- Mg6Ge2Si in No. 71, holes: r2SCAN + spin-orbit coupling (remark: The undoped crystal's own electrons and holes change the coefficient by 10 μV/K or more up to 10¹⁹ per cm³ at 600 K and up to 10²⁰ at 900 K, and the second set's often at heavier doping and lower temperature too. Those values, of which some even have their sign reversed, hang on the gap, and on giving electrons and holes the same relaxation time. r2SCAN usually makes a gap too narrow. HSE06 gives these bands a gap of 0.47 eV) absolute Seebeck coefficient S(T = 300 K) at doping level N = 1e+18 cm⁻³ 524 uV/K, absolute Seebeck coefficient S(T = 300 K) at doping level N = 1e+19 cm⁻³ 330 uV/K, absolute Seebeck coefficient S(T = 300 K) at doping level N = 1e+20 cm⁻³ 159 uV/K, absolute Seebeck coefficient S(T = 300 K) at doping level N = 1e+21 cm⁻³ 47 uV/K
- zinc beryllium telluride (Zn3BeTe4) in No. 121, at 600 K: r2SCAN+rVV10 phonon thermal conductivity (κ_ph) 7.0 W/m-K, isotopically pure κ_ph 7.2 W/m-K, lattice thermal conductivity at a grain size of 100 nm 3.2 W/m-K, lattice heat diffusivity 4.6 mm²/s, C_V 1.53 MJ/(m³ K), heat-capacity-weighted relative anharmonic linewidth (% of phonon frequency) 2.3
- silver vanadium fluoride (AgVF5) in No. 15: HSE06 optical permittivity ε_opt 2.63, refraction index 1.62, refractive index anisotropy (Δn) 0.120, reflectance in the transparent region below the gap 0.056, clamped-ion polarisability 8.63 Å³ per formula unit
- Er-Cu-Pb compound ErCuPb in No. 186, mobile electrons: r2SCAN + spin-orbit coupling (remark: The undoped crystal's own electrons and holes change the coefficient by 10 μV/K or more up to 10²¹ per cm³ at 300 K, up to 10²¹ at 600 K and up to 10²¹ at 900 K, and the second set's often at heavier doping and lower temperature too. Those values hang on the overlap, and on giving electrons and holes the same relaxation time. r2SCAN can close a real gap. In the DFT code and without spin-orbit coupling, HSE06 gives these bands no gap) absolute Seebeck coefficient S(T = 900 K) at doping level N = 1e+18 cm⁻³ -34 uV/K, absolute Seebeck coefficient S(T = 900 K) at doping level N = 1e+19 cm⁻³ -34 uV/K, absolute Seebeck coefficient S(T = 900 K) at doping level N = 1e+20 cm⁻³ -35 uV/K, absolute Seebeck coefficient S(T = 900 K) at doping level N = 1e+21 cm⁻³ -39 uV/K